{"formula": "HexSH adsorbed on Si(100)-(2×1), with one Cl on each dimer atom", "case": "coverage 0.85 per nm², intact", "xc": "r2SCAN+rVV10", "nearest nonbonded approach of adsorbate H to surface Cl [Å]": 2.80}
{"formula": "SiHMe3 adsorbed on Si0.5Ge0.5(100)-(2×1), with one Cl on each dimer atom", "case": "non-dissociative adsorption, θ = 0.82 nm⁻²", "xc": "r2SCAN+rVV10", "remark": "one random arrangement of the alloy", "nearest nonbonded approach of adsorbate H to surface Cl [Å]": 2.93}